| formula | case | theory | remark | result |
|---|---|---|---|---|
| sublimation Cu3(C9H15N2)3(s) → Cu3(C9H15N2)3(g) (C9H15N2 has SMILES CC(C)c1cc(C(C)C)[n-]n1) | molecular crystal, SG P21/c, 4 f.u./primitive cell | PBE0-D4//rev-vdW-DF2 | the same calculation in rev-vdW-DF2 missed its lab check on differences between like compounds | static sublimation energy (no vibrations) 188.2 kJ/mol; sublimation enthalpy at 298 K (estimated as the static energy minus 2RT) 183.3 kJ/mol; D4 dispersion part of the static sublimation energy 224.5 kJ/mol |
| solid Co(C19H29Si) (C19H29Si has SMILES CC1=C(C)C(C[Si]([c-]2cccc2)(C(C)C)C(C)C)=C1C) | molecular crystal, SG P21/c, 4 f.u./primitive cell | rev-vdW-DF2 | this method missed its lab check on differences between like compounds; this functional's sublimation energies depend on the pseudopotentials | static sublimation energy (no vibrations) 118.9 kJ/mol; sublimation enthalpy at 298 K (estimated as the static energy minus 2RT) 114.0 kJ/mol; energy to separate the crystal into unrelaxed molecules 121.5 kJ/mol; energy change of a free molecule on relaxing from its shape in the crystal -2.6 kJ/mol |
| solid Co(hfac)2(H2O)2 | molecular crystal, space group C2/c, 2 formula units per primitive cell | PBE0-D4//rev-vdW-DF2 | the same calculation in rev-vdW-DF2 missed its lab check on differences between like compounds; the crystal has an imaginary mode | static sublimation energy (no vibrations) 160.8 kJ/mol; sublimation enthalpy at 298 K 154.6 kJ/mol; D4 dispersion part of the static sublimation energy 108.1 kJ/mol |
| sublimation In2(C4H11OSi)2(CH2SiMe3)4(s) → In2(C4H11OSi)2(CH2SiMe3)4(g) (C4H11OSi has SMILES C[Si](C)(C)C[O-], CH2SiMe3 has SMILES C[Si](C)(C)[CH2-]) | hypothetical P1̄ molecular crystal with 2 formula units in the primitive cell, packing taken from the Ga analog | r2SCAN-D4//rev-vdW-DF2 | the same calculation in rev-vdW-DF2 missed its lab check on differences between like compounds | static sublimation energy (no vibrations) 143.6 kJ/mol; sublimation enthalpy at 298 K 140.0 kJ/mol; D4 dispersion part of the static sublimation energy 118.0 kJ/mol |
| solid In(C13H25N2)(C4H9)2 (C13H25N2 has SMILES CC(=CC(C)=NC(C)(C)C)[N-]C(C)(C)C, C4H9 has SMILES [CH2-]C(C)C) | molecular crystal, space group P21/c, 4 formula units per primitive cell, hypothetical packing copied from the Al analogue | r2SCAN+rVV10//rev-vdW-DF2 | the same calculation in rev-vdW-DF2 missed its lab check on differences between like compounds | static sublimation energy (no vibrations) 139.4 kJ/mol; sublimation enthalpy at 298 K (estimated as the static energy minus 2RT) 134.5 kJ/mol |
| solid Nb(C5H15N2Si)(NtBu)(NMe2)2 (C5H15N2Si has SMILES CN(C)[N-][Si](C)(C)C) | molecular crystal, space group P21/c, 8 formula units per primitive cell, hypothetical packing copied from the Ta analogue | r2SCAN+rVV10//rev-vdW-DF2 | the same calculation in rev-vdW-DF2 missed its lab check on differences between like compounds | static sublimation energy (no vibrations) 116.9 kJ/mol; sublimation enthalpy at 298 K (estimated as the static energy minus 2RT) 112.0 kJ/mol |
| solid Fe2(acac)3(hfac)2 | molecular solid, space group P1̄, 2 f.u. per primitive cell, ordered approximation to the disordered crystal | r2SCAN-D4//rev-vdW-DF2 | the same calculation in rev-vdW-DF2 missed its lab check on differences between like compounds | static sublimation energy (no vibrations) 155.7 kJ/mol; sublimation enthalpy at 298 K (estimated as the static energy minus 2RT) 150.8 kJ/mol; D4 dispersion part of the static sublimation energy 102.2 kJ/mol |
| sublimation 1/2 Ga2(C4H7O3)2(Me)4(s) → GaC6H13O3(g) (C4H7O3 has SMILES COC(=O)C(C)[O-]) | molecular crystal, P21, Z = 2 (primitive cell) | r2SCAN+rVV10//rev-vdW-DF2 | the same calculation in rev-vdW-DF2 missed its lab check on differences between like compounds | static sublimation energy (no vibrations) 126.3 kJ/mol; sublimation enthalpy at 298 K 120.2 kJ/mol |
| solid Gd(C11H21Si2)3 (C11H21Si2 has SMILES C[Si](C)(C)c1cc[c-]([Si](C)(C)C)c1) | hypothetical P21/c molecular crystal with 4 formula units in the primitive cell, packing taken from the Y analog | r2SCAN-D4//rev-vdW-DF2 | the same calculation in rev-vdW-DF2 missed its lab check on differences between like compounds | static sublimation energy (no vibrations) 153.1 kJ/mol; sublimation enthalpy at 298 K (estimated as the static energy minus 2RT) 148.2 kJ/mol; D4 dispersion part of the static sublimation energy 121.4 kJ/mol |
| sublimation 1/2 Ga2(C5H12N3)2(NMe2)4(s) → GaC9H24N5(g) (C5H12N3 has SMILES CN(C)C(=[N-])N(C)C) | molecular crystal, P1̄, Z = 2 per primitive cell, hypothetical packing taken from the Al analogue, ordered model of a disordered structure | r2SCAN+rVV10//rev-vdW-DF2 | the same calculation in rev-vdW-DF2 missed its lab check on differences between like compounds | static sublimation energy (no vibrations) 199.0 kJ/mol; sublimation enthalpy at 298 K (estimated as the static energy minus 2RT) 194.0 kJ/mol |
| the sublimation Dy(C5H5)2Cl(s) → Dy(C5H5)2Cl(g) | chain structure, space group P212121, 4 formula units per primitive cell | r2SCAN+rVV10//rev-vdW-DF2 | the same calculation in rev-vdW-DF2 missed its lab check on differences between like compounds | static sublimation energy (no vibrations) 186.2 kJ/mol; sublimation enthalpy at 298 K 179.5 kJ/mol |
| solid Gd(C13H28N3)3 (C13H28N3 has SMILES CC(C)N=C([N-]C(C)C)N(C(C)C)C(C)C) | molecular crystal, space group P21/c, 4 formula units per primitive cell, hypothetical packing copied from the Ce analogue | r2SCAN+rVV10//rev-vdW-DF2 | the same calculation in rev-vdW-DF2 missed its lab check on differences between like compounds | static sublimation energy (no vibrations) 182.9 kJ/mol; sublimation enthalpy at 298 K (estimated as the static energy minus 2RT) 178.0 kJ/mol |